First-principles data

According to ωB97M-V//r2SCAN+rVV10, the reaction O-[C4H12NSi]* + Hf(NMe2)4 → O-Hf(NMe2)3* + [C4H12NSi]NMe2 (Hf(NMe2)4 = tetrakis(dimethylamido)hafnium) at a full inhibitor layer of bis(dimethylamino)dimethylsilane (bound by SiMe2(NMe2)2 + H* → SiC4H12N* + C2H7N; 1.7 per nm²), less one molecule per cell, on amorphous HfO2 with 6.7 OH per 100 Å² of surface (1.19 nm² surface unit cell) (remark: not checked against measurements; one patch of a glass that a learned potential made; other bonds change too; the separated products may be too high) has an overall energy change of reaction from isolated reactants to isolated products of -0.30 eV.
At the RPBE on rev-vdW-DF2 geometries level, Cr single atom on pristine 1H-phase NbS2 monolayer, free-standing (remark: not checked against measurements; assumes that the spin changes freely) shows a through-plane migration barrier across the sheet from the landing site of 2.86 eV.